Calculated properties

When a Ga atom (bonded to 5 O at 1.85 to 2.05 Å) in amorphous InGaO_x (In/Ga = 1/2) (non-defective cell, melt-quench realization 3) is calculated with HSE06 on r2SCAN geometries (remark: such values missed their lab check; a learned potential made the glass), the NQCC C_Q for Ga-71 is 26.9 MHz. When a TiO₂/SiO₂ superlattice (rutile phase, (101) stacking) (layer thicknesses of 3 and 1 cation planes, stress-free P21/c structure, axes labeled as in ideal rutile) is calculated with PBEsol on r2SCAN+rVV10 geometries (remark: this method missed its lab check), the high-frequency dielectric constant along a is 6.28, the optical dielectric constant along the b axis is 6.42 and the c-axis electronic dielectric constant is 7.32. We ran a mean-field microkinetic model on optB88-vdW//rev-vdW-DF2 (worse than guessing on published processes) on NiCl₂/SiH₄/H₂ thermal ALD of NiSi on Ni/Si-terminated NiSi(010), cell axes ordered b < a < c (doses: 10 Pa for 2 s then 100 Pa for 10 s then 100 Pa for 10 s, with 5 s purges) (remark: this model missed its lab check; growth may be false or begin too cold, as the functionals may put it too far downhill; growth from the precursor alone may be false; some by-products' volatility is assumed; saturation is unsure, as dense layers rebuild the surface; a dose's limit may be the assumed depth at some temperatures; near this end, the deposit may be partly another silicide or the metal) and found that its upper temperature limit of the ALD window (scanned from 50 to 400 °C) is 75 °C. We ran HSE06 on r2SCAN geometries on an O atom (bonded to 4 In at 2.10 to 2.20 Å) in amorphous In2O3 (defect-free, quenched sample 6) (remark: such values missed their lab check; a learned potential made the glass) and found that its ¹⁷O C_Q is -1.51 MHz. When decohesion at a (101̄0) layer of molybdenum atoms substituting for tantalum in TaN (tantalum nitride) (space group P6̄m2, No. 187) (WC-type structure, 2.95 Mo per nm² or 1 per 4 primitive surface cells, neutral cell, cleaved between planes 1.70 Å apart, N-terminated on one side and Ta-terminated on the other) is calculated with RPBE on rescaled r2SCAN geometries (remark: not checked against measurements; may be of another magnetic state), the change in unrelaxed cleavage energy per Mo atom with respect to the pristine crystal is -1.07 eV, the σ_max of the rigid traction–separation curve (estimated at the r²SCAN peak position) is 51.1 GPa and the relative shift of the maximum traction from the pure-crystal value, estimated at the opening of maximum traction in r2SCAN is -7.7 %. When an O atom (bonded to 2 In, 1 Ga and 1 Zn; 3.54 Å from the defect) at interstitial H (charge +1; as a hydroxyl; nearest metals Ga at 2.2 Å, Zn at 2.4 Å, Ga at 2.7 Å, In at 2.8 Å and In at 2.9 Å) in amorphous In-Ga-Zn oxide (In:Ga:Zn = 1:4:1) is calculated with r2SCAN meta-GGA (remark: such values missed their lab check; a learned potential made the glass; the sign means little, as η is near 1), the ¹⁷O C_Q is 2.60 MHz and the asymmetry parameter η of the electric field gradient tensor is 0.96. We ran r2SCAN+rVV10 on a lone V ad-atom on Al(111) (remark: this method missed its lab check on barriers) and found that its lowest hopping diffusion barrier is 0.053 eV. We ran r2SCAN meta-GGA on an O atom (bonded to 2 In and 1 Ga; 3.15 Å from the defect) at an O vacancy (charge 0; the missing O was bonded to 2 In and 2 Ga; nearest metals Ga at 1.7 Å, In at 1.9 Å, Ga at 2.6 Å, In at 2.7 Å and Ga at 3.6 Å) in amorphous phase of In-Ga-Zn-O with 2:3:1 cation stoichiometry (remark: not checked against measurements; a learned potential made the glass; with the core hole its sign may differ) and found that its O 1s XPS binding energy shift (initial-state approximation) referenced to the mean of all O sites in the defect-free film is -0.45 eV and its O 1s binding energy shift without final-state effects, relative to the same atom in the absence of the defect is 0.11 eV.